Calculated properties

Q: What does DFT-r2SCAN give for PmNiSi3 (I4mm)?
A: The elongation of the equilibrium crystal shape is 1.18, the ECS flatness is 1, the relative area of the most exposed facet family in the Wulff construction is 42 %, the mean surface energy of the equilibrium morphology is 1.17 J/m^2, the E<sub>f</sub> of a 5 nm nanoparticle is -0.485 eV atom⁻¹ and the particle sphericity from the Wulff construction is 0.94.